Simulation summary

Compound; Symmetry; Method; Remark; Result
In6Fe6Mg; P6/mmm; GGA-PBE; -; net magnetic moment μ 1.0 Bohr magnetons per atom
ZnPtSb2; P-3m1; SevenNet-0 (machine-learned potential); without LO-TO splitting; highest-frequency Γ mode without LO–TO splitting 228 cm^-1